First-principles data

hydroxylated (0001) face of hexagonal wurtzite ZnO with OH in bridging positions at 5.6 groups per nm², reaction HfCl4 → HfCl3* + Cl* at a full inhibitor layer of (dimethylamino)trimethylsilane (bound by SiMe3(NMe2) + H* → SiC3H9* + C2H7N; 2.8 per nm²), less one molecule per cell,, at a gas pressure of 10 Pa, in a 1.44 nm² simulation cell by transition-state theory on rev-vdW-DF2//r2SCAN+rVV10 (remark: not checked against measurements; the polar slab has an unscreened field; the product can fall back, so it assumes a further step that takes 1 s; with estimated vibrations) -> log10(r_net / s⁻¹) per site at 150 °C, competing reactions neglected -4.1, log10(r_net / s⁻¹) per site at 250 °C, competing reactions neglected -3.2, log10(r_net / s⁻¹) per site at 350 °C, competing reactions neglected -2.6
amorphous MoO3 with 4.1 OH/nm² (model of the native oxide on Mo), reaction Mo(C6H6)2 → C12H11Mo* + H* (by C-H scission, and then H2O leaves to the gas, taking the surface's OH with it), at a gas pressure of 10 Pa, in a 1.46 nm² simulation cell by transition-state theory on HSE06-D3(BJ)//r2SCAN+rVV10 (remark: r2SCAN+rVV10 missed its lab check on sticking probabilities; a higher saddle may lie on the way; a lower path may exist; a structure isn't fully relaxed; its electronic state is in doubt; one patch of a glass that a learned potential made; other bonds change too; the path was followed in a higher electronic state) -> Arrhenius activation energy for reaction from the adsorbed state (250 °C) 0.46 eV, log10 k_fwd (k_fwd in s⁻¹, adsorbed reactant) at 250 °C 11.0, log10 of the reactive sticking probability at 250 °C 0.0
amorphous HfO2 with 6.7 OH per nm², reaction O-H* + HfCp(OMe)3 → O-Hf(OMe)3* + CpH (HfCp(OMe)3 = (cyclopentadienyl)trimethoxohafnium) at a full inhibitor layer of butanethiol (bound by BuSH + OH* → C4H9S* + H2O; 3.3 per nm²), 1.19 nm² cell, gas at 10 Pa by transition-state theory on rev-vdW-DF2//r2SCAN+rVV10 (remark: not checked against measurements; one patch of a glass that a learned potential made; with estimated vibrations) -> log10(r_net / s⁻¹) per site at 150 °C, competing reactions neglected -16.9, log10(r_net / s⁻¹) per site at 250 °C, competing reactions neglected -15.1, log10(r_net / s⁻¹) per site at 350 °C, competing reactions neglected -13.8
Mo (110), bare, reaction [C6H13S]* + MoO2Cl2 → Cl* + [C6H13S]MoO2Cl* at a full inhibitor layer of hexanethiol (bound by HexSH → C6H13S* + ½ H2; 5.9 per nm²), at a gas pressure of 10 Pa, in a 1.54 nm² simulation cell by transition-state theory on rev-vdW-DF2//r2SCAN+rVV10 (remark: not checked against measurements; from a constrained structure, not a true saddle; other bonds change too; the top may be a constrained point on the way into the layer; with estimated vibrations) -> log10 k_fwd (k_fwd in s⁻¹, adsorbed reactant) at 400 °C -7.7
clean TiN (100) facet, reaction [C6H5N]H* + Si2Cl6 → [C6H5N]Si(SiCl3)Cl2* + HCl at a full inhibitor layer of aniline (bound by aniline → C6H6N* + ½ H2; 4.5 per nm²), less one molecule per cell,, 1.78 nm² surface unit cell by r2SCAN+rVV10 (remark: not checked against measurements; from a constrained structure, not a true saddle) -> ΔE_TS (vs. separated reactants) 0.91 eV, surface reaction barrier starting from the adsorbed state 1.46 eV
clean (111) face of CoSi2 exposing a Si-Co-Si triple layer, reaction aniline → C6H6N* + H* (by C-H scission), 1.10 nm² surface unit cell by rev-vdW-DF2//r2SCAN+rVV10 (remark: not checked against measurements) -> energy change from isolated reactants to adsorbed products, surface annealed -0.67 eV
Cu (111), bare, reaction HfCp2Me2 → HfC11H13* + CH3* (HfCp2Me2 = bis(cyclopentadienyl)dimethylhafnium) at a full inhibitor layer of butanethiol (bound by BuSH → C4H9S* + ½ H2; 6.1 per nm²), less one molecule per cell,, 1.48 nm² surface unit cell by rev-vdW-DF2//r2SCAN+rVV10 (remark: not checked against measurements; a surface atom is drawn up, over an unknown barrier; from a constrained structure, not a true saddle; the inhibitors move aside, over an unknown barrier) -> ΔE_TS (vs. separated reactants) 4.99 eV, surface reaction barrier starting from the adsorbed state 5.49 eV, change in transition-state energy on inhibition, inhibited minus uninhibited, most favourable site on each surface 4.93 eV
bare Ru(0001), reaction HfCp2Me2 → Hf(C5H5)Me2* + C5H5* (HfCp2Me2 = bis(cyclopentadienyl)dimethylhafnium) at a full inhibitor layer of bis(dimethylamino)dimethylsilane (bound by SiMe2(NMe2)2 → SiC6H17N2* + ½ H2; 1.9 per nm²), less one molecule per cell,, 1.57 nm² cell, gas at 10 Pa by transition-state theory on r2SCAN+rVV10 (remark: not checked against measurements; a product has no bond to the surface, and might desorb; an unconfirmed saddle; the product can fall back, so it assumes a further step that takes 1 s; with estimated vibrations) -> log10(r_net / s⁻¹) per site at 150 °C, competing reactions neglected -11.5, log10(r_net / s⁻¹) per site at 250 °C, competing reactions neglected -9.1, log10(r_net / s⁻¹) per site at 350 °C, competing reactions neglected -9.5
OH-covered wurtzite CoO(0001) (5.7 bridging OH/nm²) as a model for the native oxide on Co, reaction [C5H7O2]* + MoO2Cl2 → Cl* + [C5H7O2]MoO2Cl* at a full inhibitor layer of acetylacetone (enol) (bound by Hacac + OH* → C5H7O2* + H2O; 2.8 per nm²), less one molecule per cell,, 1.40 nm² surface unit cell by r2SCAN+rVV10 (remark: not checked against measurements) -> ΔE_TS (vs. separated reactants) -1.58 eV, reaction energy to the adsorbed products, relative to the separated reactants -2.13 eV
W (110), bare, reaction [C6H5O]* + MoCl5 → Cl* + [C6H5O]MoCl4* at a full inhibitor layer of phenol (bound by phenol → C6H5O* + ½ H2; 2.7 per nm²), at a gas pressure of 10 Pa, in a 1.48 nm² simulation cell by transition-state theory on optB88-vdW//r2SCAN+rVV10 (remark: not checked against measurements; with estimated vibrations) -> common logarithm of the rate coefficient for the reverse process (per second) at 400 °C 1.7, log10 of the reactive sticking probability at 400 °C 0.0
hydroxylated monoclinic ZrO2(-111), with 4.5 bridging OH per nm², carrying the product of O-H* + Ru(dmpd)2 → O-Ru(dmpd)* + Hdmpd, reaction Ru(dmpd)* + H2 → RuH(dmpd)* + H* (with that H on an atom that held the fragment), 1.33 nm² cell, gas at 10 Pa by transition-state theory on ωB97M-V//r2SCAN+rVV10 (remark: not checked against measurements; includes a rearrangement of the surface; the precursor's own reaction is doubtful) -> Arrhenius activation energy for reaction from the adsorbed state (250 °C) 0.82 eV, log10 k_fwd (k_fwd in s⁻¹, adsorbed reactant) at 250 °C 5.9, log10 of the forward rate per site in s⁻¹ at 250 °C, ignoring the reverse reaction -0.9
amorphous WO3 with 4.1 OH/nm² (model of the native oxide on W), reaction O-H* + Ru(EtCp)(dmpd) → O-Ru(dmpd)* + EtCpH (Ru(EtCp)(dmpd) = (2,4-dimethylpentadienyl)(ethylcyclopentadienyl)ruthenium), at a gas pressure of 10 Pa, in a 1.46 nm² simulation cell by transition-state theory on r2SCAN+rVV10 (remark: this method missed its lab check on sticking probabilities; one patch of a glass that a learned potential made) -> log10(r_net / s⁻¹) per site at 150 °C, competing reactions neglected 0.8, log10(r_net / s⁻¹) per site at 250 °C, competing reactions neglected 0.5, log10(r_net / s⁻¹) per site at 350 °C, competing reactions neglected 0.2, log10(r_net / s⁻¹) per site at 450 °C, competing reactions neglected 0.0
methylated amorphous SiO2 (a model of SiOCH), with 2.8 Si-CH3 and 1.4 OH per nm², carrying the product of O-H* + MoCp2H2 → O-MoH2(C5H5)* + CpH, H2 adsorbed, 1.45 nm² surface unit cell by optB88-vdW//r2SCAN+rVV10 (remark: not checked against measurements; one patch of a glass that a learned potential made; the slab may have a lower form) -> adsorption energy for molecular (undissociated) adsorption, negative if favorable -0.24 eV
Ge(100)-(2×1), with one H on each dimer atom, reaction Si2H6 → SiH2(SiH3)* + H*, 1.28 nm² cell, gas at 10 Pa by transition-state theory on rev-vdW-DF2//r2SCAN+rVV10 (remark: this method missed its lab check on sticking probabilities; with estimated vibrations) -> log10 k_fwd (k_fwd in s⁻¹, adsorbed reactant) at 250 °C -2.9
bare Pt(111), reaction Hf(NMe2)4 → C8H23HfN4* + H* (by C-H scission; Hf(NMe2)4 = tetrakis(dimethylamido)hafnium) at a full inhibitor layer of acetic acid (bound by AcOH → C2H3O2* + ½ H2; 7.2 per nm²), 1.67 nm² cell by r2SCAN+rVV10 (remark: not checked against measurements; a product has no bond to the surface, and might desorb; includes a rearrangement of the surface; the inhibitors move aside, over an unknown barrier) -> reaction energy to the adsorbed products, relative to the separated reactants -1.02 eV
amorphous TiO2 surface of 4.1 OH/nm² carrying the O-MoOCl3* product of the MoOCl4 step O-H* + MoOCl4 → O-MoOCl3* + HCl, H2 adsorbed, 1.46 nm² surface unit cell by r2SCAN+rVV10 (remark: not checked against measurements; one patch of a glass that a learned potential made) -> adsorption energy for molecular (undissociated) adsorption, negative if favorable -0.07 eV